{"formula": "distorted cubic TaN(100), bare", "case": "reaction C4H10O3P* + H2O → BuPO3H2 + OH* at a full inhibitor layer of butylphosphonic acid (bound by BuPO3H2 → PC4H10O3* + ½ H2; 5.2 per nm²), cell footprint 1.54 nm², gas pressure set to 10 Pa", "xc": "transition-state theory on r2SCAN+rVV10", "remark": "this method missed its lab check on layers' densities and losses; a structure isn't fully relaxed; other bonds change too; the ideal slab's distortion is peculiar to this cell; the reference surface relaxed to a lower form", "log10(net TOF / s⁻¹) at 150 °C, without competing reactions": -20.9, "log10(net TOF / s⁻¹) at 250 °C, without competing reactions": -15.1, "log10(net TOF / s⁻¹) at 350 °C, without competing reactions": -11.1, "log10(net TOF / s⁻¹) at 450 °C, without competing reactions": -8.2}
{"formula": "bare Pt(111)", "case": "reaction Ru(acac)3 → C15H20O6Ru* + H* (by C-H scission; Ru(acac)3 = tris(acetylacetonato)ruthenium), 1.67 nm² cell, gas at 10 Pa", "xc": "transition-state theory on rev-vdW-DF2//r2SCAN+rVV10", "remark": "this method missed its lab check on sticking probabilities; its electronic state is in doubt; the adsorbed molecule has a nearly broken bond", "Arrhenius activation energy for reaction from the adsorbed state (250 °C) [eV]": 1.12, "lg(k/s⁻¹) for the reaction starting from the adsorbed state, 250 °C": 1.0}
{"formula": "bare W(110)", "case": "reaction C8H17S* → C8H16 + SH* at a full inhibitor layer of 1-octanethiol (bound by OctSH → C8H17S* + ½ H2; 6.1 per nm²), 1.48 nm² cell", "xc": "r2SCAN+rVV10", "remark": "the saddle may be that of another motion", "Bader atomic charge of the S atom taking part in the reaction, at the transition state [e]": -0.85, "Bader atomic charge of the H atom taking part in the reaction, at the transition state [e]": 0.15}
{"formula": "Si0.5Ge0.5(100)-(2×1), with one H on each dimer atom", "case": "reaction MoOCl4 → MoOCl3* + Cl* (opening one of the surface's Si-Ge bonds), 1.22 nm² cell", "xc": "HSE06-D3(BJ)//r2SCAN+rVV10", "remark": "r2SCAN+rVV10 missed its lab check on barriers; a lower path may exist; a spin crossing wasn't calculated; a structure isn't fully relaxed; an electron probably moves on adsorption; its electronic state is in doubt; one random arrangement of the alloy; other bonds change too", "barrier height measured from the adsorbed state [eV]": 0.77}
{"formula": "amorphous SiO₂ surface with an OH density of 4.1 nm⁻²", "case": "bis(1-dimethylamino-2-propoxo)nickel adsorbed on a full inhibitor layer of (dimethylamino)trimethylsilane (bound by SiMe3(NMe2) + H* → SiC3H9* + C2H7N; 2.8 per nm²), less one molecule per cell,, 1.45 nm² periodic slab model", "xc": "HSE06-D3(BJ)//r2SCAN+rVV10", "remark": "not checked against measurements; one patch of a glass that a learned potential made; the slab has a lower form", "adsorption energy for molecular (undissociated) adsorption, negative if favourable [eV]": -0.97}
{"formula": "O-terminated TiN(111) with 1 ML O on the sites of the next N layer and H on 1/3 of the O atoms", "case": "bis(ethylcyclopentadienyl)ruthenium adsorbed on a full inhibitor layer of 3-hexyne (bound by hexyne + H* → C6H11*; 3.1 per nm²), less one molecule per cell,, cell footprint 1.62 nm², gas pressure set to 10 Pa", "xc": "transition-state theory on optB88-vdW//r2SCAN+rVV10", "remark": "not checked against measurements; with estimated vibrations", "base-10 logarithm of the equilibrium fractional coverage of the intact adsorbate at 250 °C, without reactions": -8.0}
{"formula": "clean (0001) facet of Ru", "case": "TiBr4 adsorbed on a full inhibitor layer of butanethiol (bound by BuSH → C4H9S* + ½ H2; 5.7 per nm²), less one molecule per cell,, 1.57 nm² periodic slab model", "xc": "transition-state theory on r2SCAN+rVV10", "remark": "not checked against measurements; it binds more strongly between the inhibitors; the adsorbed precursor is ionized, so this holds only at about one per cell; with estimated vibrations", "Arrhenius activation energy for molecular desorption (400 °C) [eV]": 0.95, "log10 A (s⁻¹), molecular desorption, 400 °C": 16.8, "log10 k_des (k_des in s⁻¹) for desorption of the intact molecule at 250 °C": 7.6, "log10 k_des (k_des in s⁻¹) for desorption of the intact molecule at 400 °C": 9.7, "log10 k_des (k_des in s⁻¹) for desorption of the intact molecule at 550 °C": 10.9}
{"formula": "amorphous Si3N4 with 4.3 NH2 and 4.3 NH per nm², carrying the product of N-H* + Ru(dmpd)2 → N-Ru(dmpd)* + Hdmpd", "case": "reaction Ru(dmpd)* + H2 → RuH* + Hdmpd, 1.16 nm² cell", "xc": "rev-vdW-DF2//r2SCAN+rVV10", "remark": "not checked against measurements; its edge-sharing tetrahedra may be unusually reactive; one patch of a glass that a learned potential made; the precursor's own reaction is doubtful; the slab has a lower form", "reaction energy to the adsorbed products, relative to the separated reactants [eV]": 0.27, "overall reaction energy, separated reactants to separated products [eV]": 2.68, "desorption energy E_des of the gas-phase product [eV]": 2.41}
{"formula": "Cu2O(100) with 5.6 bridging OH per nm² (a model of copper's native oxide), carrying the product of O-H* + MoO2(acac)2 → O-MoO2(acac)* + Hacac", "case": "H2 adsorbed, 1.43 nm² periodic slab model", "xc": "HSE06-D3(BJ)//r2SCAN+rVV10", "remark": "not checked against measurements; the precursor's own reaction is doubtful", "adsorption energy for molecular (undissociated) adsorption, negative if favourable [eV]": -0.13}
{"formula": "amorphous HfO₂ surface with an OH density of 6.7 nm⁻²", "case": "reaction O-H* + ZrCl4 → O-ZrCl3* + HCl at a full inhibitor layer of (dimethylamino)trimethylsilane (bound by SiMe3(NMe2) + H* → SiC3H9* + C2H7N; 2.5 per nm²), 1.19 nm² periodic slab model", "xc": "r2SCAN+rVV10", "remark": "one patch of a glass that a learned potential made", "H–Cl distance between the reacting atoms in the transition state [Å]": 1.37, "Zr–O distance between the reacting atoms in the transition state [Å]": 2.11, "O–H distance between the reacting atoms in the transition state [Å]": 1.57, "Zr–Cl distance between the reacting atoms in the transition state [Å]": 2.92}
{"formula": "w-CoO(0001) with a bridging OH density of 5.7 × 10¹⁴ cm⁻² (Co native oxide model)", "case": "reaction C3H9Si* + H2 → C3H10Si + H* at a full inhibitor layer of (dimethylamino)trimethylsilane (bound by SiMe3(NMe2) + H* → SiC3H9* + C2H7N; 2.8 per nm²), cell footprint 1.40 nm², gas pressure set to 10 Pa", "xc": "transition-state theory on HSE06-D3(BJ)//r2SCAN+rVV10", "remark": "r2SCAN+rVV10 missed its lab check on layers' densities and losses; with estimated vibrations", "log10(net TOF / s⁻¹) at 150 °C, without competing reactions": -15.3, "log10(net TOF / s⁻¹) at 250 °C, without competing reactions": -11.8, "log10(net TOF / s⁻¹) at 350 °C, without competing reactions": -9.4, "log10(net TOF / s⁻¹) at 450 °C, without competing reactions": -7.7}
{"formula": "Si(110), with one H on each top Si atom", "case": "reaction Si-H* + Ge2H6 → Si-GeH3* + GeH4, 1.25 nm² cell, gas at 10 Pa", "xc": "transition-state theory on ωB97M-V//r2SCAN+rVV10", "remark": "r2SCAN+rVV10 missed its lab check on sticking probabilities; a lower path may exist; an upper limit; with estimated vibrations", "log10(net TOF / s⁻¹) at 150 °C, without competing reactions": -29.5, "log10(net TOF / s⁻¹) at 250 °C, without competing reactions": -23.7, "log10(net TOF / s⁻¹) at 350 °C, without competing reactions": -19.8, "log10(net TOF / s⁻¹) at 450 °C, without competing reactions": -16.9}
{"formula": "AlN(0001), with NH2 on three in four of the top Al atoms and NH3 on the rest, carrying the product of N-H* + Ru(EtCp)(dmpd) → N-Ru(EtCp)* + Hdmpd", "case": "reaction Ru(EtCp)* + H2 → RuH* + EtCpH, 1.00 nm² periodic slab model", "xc": "HSE06-D3(BJ)//r2SCAN+rVV10", "remark": "not checked against measurements; the polar slab has an unscreened field; the precursor's own reaction is doubtful", "reaction energy to the adsorbed products, relative to the separated reactants [eV]": 0.87}
{"formula": "bare copper (111) vs. F-terminated amorphous HfO₂ (6.7 F per nm²)", "case": "initial uptake of (cyclopentadienyl)tris(dimethylamido)hafnium with no inhibitor, p_precursor = 10 Pa", "xc": "transition-state theory on r2SCAN+rVV10 (no better than guessing on published processes)", "remark": "this method missed its lab check on sticking probabilities; first steps on ideal surfaces, not a film's selectivity; one patch of a glass that a learned potential made; the slab has a lower form; this approach missed its lab check on selectivity; uptake on Cu(111) may be too high; uptake on fluorinated HfO2 may be too high", "log10 relative uptake rate of Cu(111) with respect to the fluorinated surface of HfO₂ at 150 °C": 0.0, "log10 relative uptake rate of Cu(111) with respect to the fluorinated surface of HfO₂ at 250 °C": -0.1}
{"formula": "amorphous MoO₃ with an OH density of 4.1 nm⁻², as a model of native Mo oxide", "case": "bis(ethylcyclopentadienyl)ruthenium adsorbed on a full inhibitor layer of butylphosphonic acid (bound by BuPO3H2 + OH* → PC4H10O3* + H2O; 3.4 per nm²), 1.46 nm² periodic slab model", "xc": "transition-state theory on r2SCAN+rVV10", "remark": "not checked against measurements; one patch of a glass that a learned potential made; with estimated vibrations", "Arrhenius activation energy for molecular desorption (250 °C) [eV]": 0.54, "log10 A (s⁻¹), molecular desorption, 250 °C": 18.2, "log10 k_des (k_des in s⁻¹) for desorption of the intact molecule at 150 °C": 11.8, "log10 k_des (k_des in s⁻¹) for desorption of the intact molecule at 250 °C": 13.0}
{"formula": "a-Si₂N₂O with NH₂, OH and NH surface densities of 1.7, 3.4 and 3.4 nm⁻²", "case": "reaction O-[C3H9Si]* + Ru(EtCp)2 → O-Ru(EtCp)* + [C3H9Si]EtCp (Ru(EtCp)2 = bis(ethylcyclopentadienyl)ruthenium) at a full inhibitor layer of (dimethylamino)trimethylsilane (bound by SiMe3(NMe2) + H* → SiC3H9* + C2H7N; 2.5 per nm²), less one molecule per cell,, cell footprint 1.18 nm², gas pressure set to 10 Pa", "xc": "transition-state theory on HSE06-D3(BJ)//r2SCAN+rVV10", "remark": "not checked against measurements; a higher saddle may lie on the way; from a constrained structure, not a true saddle; its edge-sharing tetrahedra may be unusually reactive; one patch of a glass that a learned potential made; the slab has a lower form; with estimated vibrations", "lg(k/s⁻¹) for the reaction starting from the adsorbed state, 250 °C": -28.9}